Calculated properties

Task: estimate the r2SCAN+rVV10 with HSE06 band edges result for Mg on In's site in In2Se3 (Imm2) (remark: further charges may be stable).
Answer: unpaired-spin count for q = 0 1 and unpaired-spin count for q = -1 0.00